First-principles data

PbSrHf2O6 in P4/mmm, at 3 GPa by PBE => lowest zone-centre optic mode frequency (negative when imaginary) -81.33 1/cm
Cs2Li3MnO4 in Ibam by r²SCAN => largest atomic spin magnetic moment 3.540 μ_B
zinc-blende HfC in F-43m by LAK => shear modulus (VRH average) 51.02 GPa, E_VRH 138.8 GPa, elastic constant C11 201.0 GPa, elastic constant C12 147.4 GPa, elastic constant C44 78.37 GPa [lab value: HfC (Fm-3m): shear modulus = 193 GPa (300 K); HfC (rock salt, Fm-3m): Young's modulus = 424 GPa]
α-MgSO4 by HSE06@PBE => calculated VBM–CBM gap 7.49 eV